{"compound": "the reaction cyclo[CH(O)CHCH2CH2CHCH]* + O* → cyclo[CH(O)CHCH2CHCHCH]* + OH* on Ir(111)", "method": "optB88-vdW//rev-vdW-DF2", "remark": "the same calculation in rev-vdW-DF2 missed its lab check; a lower path, on which other bonds change too, may exist", "activation barrier from the separately adsorbed reactants [eV]": 1.20}
{"compound": "cyclo[CCH2CH2CHCHCH2CH2CH]_ad + O_ad → cyclo[CCCH2CH2CHCHCH2CH2]_ad + OH_ad on the (0001) surface of Ru", "method": "RPBE//rev-vdW-DF2", "activation barrier from the separately adsorbed reactants [eV]": 1.12}
{"compound": "the reaction AlH(CH3)2Cl* + NiCl* → AlH(CH3)Cl* + Ni(CH3)Cl* on Al/Ni-terminated NiAl(110)", "method": "r2SCAN+rVV10//rev-vdW-DF2", "remark": "the same calculation in rev-vdW-DF2 missed its lab check; the path may rise further; only an estimate, as no saddle converged", "activation barrier from the separately adsorbed reactants [eV]": 0.35}
{"compound": "conversion of adsorbed NH3 and adsorbed oxygen into adsorbed NH2 and adsorbed OH on Al/Rh-terminated RhAl(110)", "method": "optB88-vdW//rev-vdW-DF2", "remark": "the same calculation in rev-vdW-DF2 missed its lab check", "activation barrier from the separately adsorbed reactants [eV]": 0.83}
{"compound": "reaction NiCp2* + H* → Ni(Cp)* + CpH* on Si-terminated NiSi2(111)", "method": "rev-vdW-DF2", "remark": "this method missed its lab check; the path may rise further; only an estimate, as no saddle converged", "activation barrier from the separately adsorbed reactants [eV]": 0.64}
{"compound": "the reaction H2O* + F* → HF* + OH* on Cu(111)", "method": "r2SCAN+rVV10//rev-vdW-DF2", "remark": "the same calculation in rev-vdW-DF2 missed its lab check; a lower minimum lies just before the saddle; the top lies below the separated reactants or products", "activation barrier from the separately adsorbed reactants [eV]": 0.32}
{"compound": "the reaction CHCHCHCHCO* + O* → CCHCHCHCO* + OH* on Rh(111)", "method": "r2SCAN+rVV10//rev-vdW-DF2", "remark": "the same calculation in rev-vdW-DF2 missed its lab check; the slab's lower magnetic state isn't used", "activation barrier from the separately adsorbed reactants [eV]": 1.60}
{"compound": "Langmuir-Hinshelwood step O* + C5H5* → OH* + cyclo[CCHCHCHCH]* on the (111) facet of Mo", "method": "optB88-vdW//rev-vdW-DF2", "remark": "the same calculation in rev-vdW-DF2 missed its lab check; the barrier may be far too high, as the path may not begin at the reactant's lowest pose", "activation barrier from the separately adsorbed reactants [eV]": 1.34}
{"compound": "Si3H8* + Cl* → SiH3SiH2SiH2* + HCl* on Si-terminated C54-TiSi2(111)", "method": "r2SCAN+rVV10//rev-vdW-DF2", "remark": "the same calculation in rev-vdW-DF2 missed its lab check", "activation barrier from the separately adsorbed reactants [eV]": 1.35}
{"compound": "*Ta(CH3O)2 + *H → *Ta(CH3O) + *CH3OH step over N-terminated ε-phase TaN(10-11)", "method": "optB88-vdW//rev-vdW-DF2", "remark": "the same calculation in rev-vdW-DF2 missed its lab check; the saddle is only one stage's, and another may be higher; DFT didn't follow the whole path", "activation barrier from the separately adsorbed reactants [eV]": 2.84}
{"compound": "elementary step Ti(N(CH3)2)(NH2)* + H* → Ti(NH2)* + HN(CH3)2* over TiN(100) with mixed N/Ti termination", "method": "RPBE//rev-vdW-DF2", "remark": "the saddle is only one stage's, and another may be higher; DFT didn't follow the whole path", "activation barrier from the separately adsorbed reactants [eV]": 1.45}
{"compound": "the reaction CH3C(O)CHC(CH2)O* + O* → CH2C(O)CHC(CH2)O* + OH* on Ni(111)", "method": "optB88-vdW//rev-vdW-DF2", "remark": "the same calculation in rev-vdW-DF2 missed its lab check; the barrier may be too low, as DFT didn't follow the whole path", "activation barrier from the separately adsorbed reactants [eV]": 0.96}
{"compound": "the reaction AlH3F* + TaF4* → TaHF4* + AlH2F* on Al-terminated Al3Ta(110)", "method": "optB88-vdW//rev-vdW-DF2", "remark": "the same calculation in rev-vdW-DF2 missed its lab check; the saddle is mainly another motion than the bond's breaking", "activation barrier from the separately adsorbed reactants [eV]": 0.32}
{"compound": "surface reaction Si2H6_ads + Br_ads → SiH3SiH2_ads + HBr_ads on Si-terminated tetragonal WSi2(112)", "method": "r2SCAN+rVV10//rev-vdW-DF2", "remark": "the same calculation in rev-vdW-DF2 missed its lab check; a lower path, on which other bonds change too, may exist", "activation barrier from the separately adsorbed reactants [eV]": 1.29}
{"compound": "the reaction NH3* + Cl* → NH2* + HCl* on Ru/Si-terminated CsCl-type RuSi(110)", "method": "RPBE//rev-vdW-DF2", "activation barrier from the separately adsorbed reactants [eV]": 1.36}
{"compound": "conversion of adsorbed NH3 and adsorbed chlorine into adsorbed NH2 and adsorbed HCl on Hf/N-terminated HfN(100)", "method": "RPBE//rev-vdW-DF2", "remark": "the program warned about an electronic state; freeing the products takes more than this barrier; a lower minimum lies just before the saddle; a reactant or product has no intact minimum", "activation barrier from the separately adsorbed reactants [eV]": 2.15}